Computed values

freestanding (101)-oriented tetragonal HfO<sub>2</sub> (P42/nmc) thin film with a thickness of 6 cation layers, indexed on a 3.6 × 3.6 × 5.2 Å cell, bare, doped with 1 La for Hf and 1 interstitial H per 45 Å² cell, dopants in the second cation layer | one-shot HSE06 on r2SCAN+rVV10 orbitals and geometries (remark: the same calculation in r2SCAN+rVV10 missed its lab check; the doped film is only metastable; the doped film is only metastable with the dopants in the middle) | segregation energy from the film's middle (negative if favorable): -0.957 eV per La
vacuum-separated Hf<sub>0.5</sub>Zr<sub>0.5</sub>O<sub>2</sub> (001) slab containing 6 cation planes and constructed from the non-centrosymmetric orthorhombic structure (space group Pca2_1), polar axis c, Hf and Zr in alternate planes, 1×2 cell, with 2 × (OH⁻ added on the positive face and H⁺ added on the negative face), doped with 2 La for Hf and 1 O vacancy per 53 Å² cell, dopants in the outermost cation layer at the polarization's negative face | r2SCAN+rVV10 (remark: this method missed its lab check; the doped film is only metastable with the dopants in the middle) | segregation energy from the film's middle (negative if favorable): -1.200 eV per La